Simulation summary

Mn at the Σ27 (115)[1-10] symmetric tilt grain boundary in fcc Cu, substituting for Cu, 1.0 solute atoms per nm² by r²SCAN + Landauer transport (remark: this method missed its lab check on pure metals' clean boundaries; may depend on the cell's size; what a magnetic solute adds depends strongly on the functional; may not be converged; the boundary changed form in its last relaxation) → impurity-induced excess boundary resistance (resistance × area) 0.023 fΩ m², specific resistance 0.145 fΩ m², mean electron reflection probability 14.0 %, conductance per area from the Landauer formula 0.9710 ×10¹⁵ S/m²
B at the Σ3 (112)[1-10] symmetric tilt grain boundary (coherent twin) in bcc W, interstitial solute, areal density 1.36 nm⁻² by PBEsol with spin–orbit coupling + Landauer transport (remark: the same calculation in r2SCAN missed its lab check on pure metals' clean boundaries; may not be converged) → impurity-induced excess boundary resistance (resistance × area) -0.030 fΩ m², specific resistance 1.15 fΩ m², mean electron reflection probability 47.5 %, conductance per area from the Landauer formula 0.4110 ×10¹⁵ S/m²
Ru at the grain boundary of a Σ7 (321)[-111] symmetric tilt bicrystal of bcc Mo, substitutional (Mo replaced), solute loading 2.69 atoms per nm² by LAK + Landauer transport (remark: the same calculation in r2SCAN missed its lab check on pure metals' clean boundaries; the solute changed the boundary's structure; may not be converged) → impurity-induced excess boundary resistance (resistance × area) 0.061 fΩ m², specific resistance 0.863 fΩ m², mean electron reflection probability 49.7 %, conductance per area from the Landauer formula 0.5758 ×10¹⁵ S/m²
S impurity at the hcp Ru (10-13)[1-210] symmetric tilt GB, substitutional (Ru replaced), solute loading 4.5 atoms per nm² by LAK + Landauer transport (remark: the same calculation in r2SCAN missed its lab check on pure metals' clean boundaries; may not be converged) → impurity-induced excess boundary resistance (resistance × area) 0.271 fΩ m², specific resistance 0.589 fΩ m², mean electron reflection probability 51.0 %, conductance per area from the Landauer formula 0.8653 ×10¹⁵ S/m²
S substituting for Cu at the (112)[1-10] symmetric tilt grain boundary in θ-CuAl2, 1.21 solute atoms per nm² by r²SCAN + Landauer transport (remark: this method missed its lab check on pure metals' clean boundaries; may include another fault beside the boundary; a lower structure may exist; may not be converged) → impurity-induced excess boundary resistance (resistance × area) 0.224 fΩ m², specific resistance 0.812 fΩ m², mean electron reflection probability 44.7 %, conductance per area from the Landauer formula 0.5501 ×10¹⁵ S/m²
Ag-decorated Σ3(111)/[1-10] coherent twin GB in fcc-Rh, substitutional (Rh replaced), solute loading 5.33 atoms per nm² by LAK + Landauer transport (remark: the same calculation in r2SCAN missed its lab check on pure metals' clean boundaries; may not be converged) → impurity-induced excess boundary resistance (resistance × area) 0.245 fΩ m², specific resistance 0.312 fΩ m², mean electron reflection probability 41.1 %, conductance per area from the Landauer formula 1.315 ×10¹⁵ S/m²